{"formula": "Sc5Al", "sg": "Cmmm", "xc": "r2SCAN", "average atomic basin volume of scandium from Bader analysis [Å3]": 19.3, "average atomic basin volume of aluminum from Bader analysis [Å3]": 37.4}
{"formula": "SrRuZn2Ga", "sg": "P4/mmm", "xc": "r2SCAN", "average atomic basin volume of strontium from Bader analysis [Å3]": 20.6, "average atomic basin volume of ruthenium from Bader analysis [Å3]": 23.0, "average atomic basin volume of zinc from Bader analysis [Å3]": 21.6, "average atomic basin volume of gallium from Bader analysis [Å3]": 23.2}
{"formula": "AgTaF6", "sg": "C2/m", "xc": "r2SCAN", "average atomic basin volume of silver from Bader analysis [Å3]": 20.8, "average atomic basin volume of tantalum from Bader analysis [Å3]": 8.7, "average atomic basin volume of fluorine from Bader analysis [Å3]": 16.1}
{"formula": "Rb8Au2O3", "sg": "C2/m", "xc": "r2SCAN+rVV10", "average atomic basin volume of rubidium from Bader analysis [Å3]": 30.6, "average atomic basin volume of gold from Bader analysis [Å3]": 54.6, "average atomic basin volume of oxygen from Bader analysis [Å3]": 22.0}
{"formula": "K2Pb5Cl12", "sg": "C2/m", "xc": "r2SCAN+rVV10", "average atomic basin volume of potassium from Bader analysis [Å3]": 20.2, "average atomic basin volume of lead from Bader analysis [Å3]": 26.3, "average atomic basin volume of chlorine from Bader analysis [Å3]": 31.6}
{"formula": "CuSnOS", "sg": "P4/nmm", "xc": "r2SCAN+rVV10", "average atomic basin volume of copper from Bader analysis [Å3]": 14.1, "average atomic basin volume of tin from Bader analysis [Å3]": 28.1, "average atomic basin volume of oxygen from Bader analysis [Å3]": 11.8, "average atomic basin volume of sulfur from Bader analysis [Å3]": 25.0}
{"formula": "ScCuAgGa", "sg": "F-43m", "xc": "r2SCAN", "average atomic basin volume of scandium from Bader analysis [Å3]": 10.8, "average atomic basin volume of copper from Bader analysis [Å3]": 16.4, "average atomic basin volume of silver from Bader analysis [Å3]": 19.9, "average atomic basin volume of gallium from Bader analysis [Å3]": 17.1}
{"formula": "Ba6P3ICl2", "sg": "C2/m", "xc": "r2SCAN+rVV10", "average atomic basin volume of barium from Bader analysis [Å3]": 30.0, "average atomic basin volume of phosphorus from Bader analysis [Å3]": 43.6, "average atomic basin volume of iodine from Bader analysis [Å3]": 51.1, "average atomic basin volume of chlorine from Bader analysis [Å3]": 39.4}